## Si<sub>4</sub>O<sub>5</sub>N<sub>2</sub>/Si(001), Si dangling bond (backed by three Si, a centre of the Pb family) with added Br near the interface, 0.9 Å from interface 1 on the Si side
HSE06 results
remark: one site in one model; the site was built around H, so may be tight; a lower structure may be missing; not checked against measurements
energy gain on capture of a free Br atom (positive if bound) without change of the charge state 0: 1.03 eV
binding energy relative to an isolated Br atom with the Fermi level at the Si valence band maximum (positive = bound): 1.03 eV
energy gained on binding a free bromine atom when the Fermi level lies at silicon mid-gap: 1.03 eV
BE relative to gas-phase atomic Br (E<sub>C</sub> − E<sub>F</sub> = 0 in Si, positive = favorable binding): 0.98 eV

## antimony diffusion along the coincidence-site-lattice interface between rhodium (111) and titanium-terminated TiN(111), 16:13 surface unit cells, twist angle 13.9°, in-plane strain in TiN of -0.4% and -0.4%
r²SCAN results
remark: this method missed its lab check; an idealized interface
diffusion activation energy along [-101], including any defect formation: 3.03 eV
diffusion activation energy along [1-21], including any defect formation: 3.03 eV
change in diffusion activation energy from bulk to boundary (direction of lowest activation energy): -0.32 eV
effective boundary activation energy with segregation, Q<sub>gb</sub> + E<sub>seg</sub>, minus the bulk activation energy (lowest-Q direction): -0.54 eV

## wurtzite GaN [P63mc], Ca on Ga's site next to interstitial Ga, charge 0
r²SCAN results
remark: such values missed their lab check, which had only other elements
initial-state shift in Ga 2p core-electron binding energy (ΔCEBE) from its perfect-crystal value, for a single atom 3.9 Å from the defect center: 0.68 eV

## initially bare amorphous InGaZnO<sub>4</sub> surface at an adsorbed HBr coverage of 7.7 nm⁻², removal of one surface atom as GaBr3(g), simulation cell with a 1.16 nm² cross-section parallel to the surface
RPBE//r2SCAN+rVV10 results
remark: not checked against measurements; a rebuilt layer, which a real surface needn't reach; an upper bound; one patch of a glass that a learned potential made
lowest removal energy found among the sites, with any ligands supplied by the surface: 1.85 eV

## pristine Si(001)(2×1), band of the bend of SiH bonded to three Si (2 modes per cell) at the reacting site after the step SiH3CH3(g) → SiH2CH3* + H* (at the two atoms of one dimer (bare Si and bare Si)), cell covering 2.4 square nanometres
rev-vdW-DF2 results
remark: not checked against measurements; the product may have lower forms
IR intensity per cell with the field normal to the surface: 0.2 km/mol

## indium gallium oxide (amorphous, 1 In per 2 Ga), Ga atom (bonded to 5 O at 1.84 to 2.21 Å), quenched sample no. 5, free of defects
LAK on r2SCAN geometries results
remark: such values missed their lab check; a learned potential made the glass
NQCC C_Q for Ga-71: 16.9 MHz

## (0001) surface of β-Si<sub>3</sub>N<sub>4</sub> bearing 6.0 NH<sub>2</sub> and 6.0 NH per square nanometer, band of the Si-N stretch of NH2 bonded to Si (3 modes per cell) at the reacting site before the step N-H* + Mo(NtBu)2(NMe2)2 → N-Mo(NtBu)2(NMe2)* + HNMe2, cell covering 1.5 square nanometres
r2SCAN+rVV10 results
remark: not checked against measurements
IR intensity per cell with the field normal to the surface: 71 km/mol

## an As vacancy near the interface of HfO2 on Ga-terminated GaAs(001), 1.8 Å into the GaAs from interface 1, the upper cation-terminated (001) face of GaAs against HfO2, at a site bonded to 4 Ga
TASK results
remark: one site in one model; one charge is only metastable; the defect moves or rebonds away from this site; includes a wider rearrangement of the stack; not converged with the cell's size; the same calculation in HSE06 missed its lab check
defect transition level (-2/-3) above E<sub>V</sub> of GaAs: -0.10 eV

## non-crystalline In–Ga–Zn oxide with [In]:[Ga]:[Zn] = 2:1:2, Zn atom (bonded to 4 O at 1.90 to 2.04 Å), quenched sample no. 5, free of defects
LAK on r2SCAN geometries results
remark: such values missed their lab check; a learned potential made the glass
electric quadrupole interaction constant C_Q(⁶⁷Zn): 30.5 MHz

## gas-phase ligand exchange between HfH<sub>2</sub>Cl<sub>2</sub> and BH<sub>3</sub> to form HfH<sub>3</sub>Cl and BH<sub>2</sub>Cl
CCSD(T)//ωB97X-D3(BJ) results
remark: not checked against measurements
ΔH<sub>rxn</sub> at 298 K: 125.0 kJ mol⁻¹

## Al diffusion along the Σ7 (321)[-111] symmetric tilt grain boundary in bcc Mo
RPBE results
remark: the same calculation in r2SCAN missed its lab check
segregation energy relative to the most stable site in bulk Mo (negative = favourable): -0.34 eV

## cubic Co [No. 225], under uniaxial tension along [110], all other stress components relaxed
RPBE results
remark: not checked against measurements; in PBEsol an instability sets in before the peak
engineering strain corresponding to the ideal tensile strength: 6.8 %

## non-crystalline In–Ga–Zn oxide with [In]:[Ga]:[Zn] = 5:1:6, Zn atom (bonded to 4 O at 1.93 to 2.04 Å), quenched sample no. 5, free of defects
r2SCAN with semicore states results
remark: such values missed their lab check; a learned potential made the glass
electric quadrupole interaction constant C_Q(⁶⁷Zn): -16.2 MHz

## monoclinic β polymorph of Ga<sub>2</sub>O<sub>3</sub> (C2/m) with Ga-site Re doping (site fraction 4.17%, dopant density 1.6×10²¹/cm³), ordered array of neutral impurities, 6 nearest-neighbor O, pure host's r2SCAN lattice, local symmetry C<sub>s</sub>, spin-orbit coupling neglected
TASK on r2SCAN geometries results
remark: not checked against measurements; dopant states pin the Fermi level, so the carrier count is an estimate
penetration of the Fermi level into the conduction band: 0.159 eV

## ordered Hf<sub>0.5</sub>Zr<sub>0.5</sub>O<sub>2</sub> [No. 7], pair made of substitutional Ta on the Hf site and substitutional Mg on the Hf site, polar orthorhombic phase, Hf and Zr in alternate (001) planes, charge -2, spin 1/2, about C1 symmetry, nucleus: O with 2 Zr at 2.11 to 2.18 Å, 1 Mg at 2.14 Å and 1 Ta at 2.19 Å, 2.19 Å from the atom with the most spin
HSE06 results
oxygen-17 hyperfine interaction tensor eigenvalue closest to zero: 3.76 MHz
principal component of A(¹⁷O) with the second-largest magnitude: 5.30 MHz
largest-magnitude principal value of the ¹⁷O hyperfine tensor: -7.48 MHz
core contribution to the ¹⁷O Fermi contact term: 1.74 MHz

## gas-phase reaction InMe2(OiPr) + H2O → InMe(OH)(OiPr) + CH4
PBE0-D3(BJ) results
remark: not checked against measurements
reaction entropy at 298 K and 1 bar: -24 J/(mol K)

## a bilayer of GaSe-type GaInSe2 (Se-Ga-In-Se from the bottom) on SnSe2 in AbC BaaB stacking, sites lettered from the bottom, anions in capitals, strained to a common lattice
HSE06-D3(BJ) on r2SCAN+rVV10 geometries results
remark: not checked against measurements; sensitive to the layer spacing, which this method didn't relax
energy relative to AbC AccA stacking: 3.38 meV per unit cell

## the aqueous cleavage of the Ge-H bond of Ge(GeH3)(SiH3)2-H (a cluster model of SiGe) by HF, 3 further explicit waters, etchant at 1 mol/L, direct path with no adduct
ωB97M-V/SMD//B3LYP-D4 results
remark: this method missed its lab check; the change with temperature is unreliable; ωB97M-V's barriers for Ge and SiGe are far above those from measured etch rates
Δ‡G at 80 °C (greatest increase from the reactants or any preceding local minimum): 158.2 kJ mol⁻¹
log10 of the Eyring rate constant per bond (s⁻¹) at 80 °C and 1 M etchant: -10.5

## bare RuAl(110) surface, ordered monolayer of the amine C4H11N (R-NH2 → RNH2*, R = butyl), molecular coverage 3.99 nm⁻², 1 per periodic cell
r2SCAN+rVV10 on rev-vdW-DF2 geometries results
remark: not checked against measurements; r2SCAN+rVV10's magnetism here may be an artefact
ΔE<sub>rxn</sub> per molecule (vs uncoated surface + gas, negative if favourable): -1.39 eV
work function of the surface without the monolayer: 4.81 eV

## NH<sub>3</sub>-assisted hydrolysis of the Si–N bond in the silicon nitride cluster model Si(NHSiH<sub>3</sub>)(OH)<sub>2</sub>-NHSiH<sub>3</sub> in aqueous solution, 1 M etchant, 3 more waters treated explicitly, associative channel
LC-ωPBE-D3(BJ)/SMD//B3LYP-D4 results
remark: this method missed its lab check; the change with temperature is unreliable; ωB97M-V's Si-N barriers are far below those from measured etch rates
log10 of the Eyring rate constant per bond (s⁻¹) at 80 °C and 1 M etchant: 1.3

## formation of adsorbed Cp and SiI<sub>3</sub> from adsorbed cyclo[CH(SiI<sub>3</sub>)CHCHCHCH] on silicon-terminated hexagonal MoSi<sub>2</sub>(10-11)
rev-vdW-DF2 results
remark: this method missed its lab check
reaction barrier measured from the adsorbed reactant: 1.17 eV
apparent activation energy relative to the gas-phase reactant: -0.45 eV

## amorphous In-Ga-Zn oxide (In:Ga:Zn = 4:1:1), O atom (bonded to 2 In and 2 Zn; 3.53 Å from the defect) at interstitial H (charge +1; as a hydroxyl; nearest metals In at 2.5 Å, Zn at 2.5 Å, In at 2.6 Å, In at 2.8 Å and In at 3.0 Å)
r²SCAN results
remark: such values missed their lab check; a learned potential made the glass
¹⁷O quadrupole coupling constant (C_Q): -2.03 MHz
asymmetry parameter η of the electric field gradient tensor: 0.41

## α-Al<sub>2</sub>O<sub>3</sub> [No. 167], interstitial Fe, charge state 0, 2 unpaired spins, defect concentration 1e20 cm⁻³, isotropic average
r2SCAN + T-matrix and Boltzmann transport results
remark: this method missed its lab check; leaves out scattering by the defect's spin or reorientation; may not be converged in the phonon mesh
lattice thermal conductivity at 300 K with a boundary scattering length of 20 nm: 10.3 W/(m K)
lattice thermal conductivity at 300 K with a boundary scattering length of 100 nm: 15.3 W/(m K)
lattice thermal conductivity at 300 K with a boundary scattering length of 1000 nm: 21.4 W/(m K)

## cubic Y<sub>2</sub>O<sub>3</sub> [No. 206], diffusion of interstitial Co, path: the lowest for long-range travel, charge +1
PBEsol results
remark: the supercell may bias an open shell's anisotropy; not checked against measurements
dE_m/dε for in-plane biaxial strain, (001) plane (ε > 0 in tension, min. over orientations): -42 meV/%
highest slope of migration energy vs. tensile biaxial strain in the (001) plane among hop orientations: 14 meV/%
min. dE_m/dε over orientations (uniaxial stress ∥ [110], tensile ε > 0): -56 meV/%
highest change in migration barrier per unit tensile strain over all orientations, uniaxial stress along [110]: 55 meV/%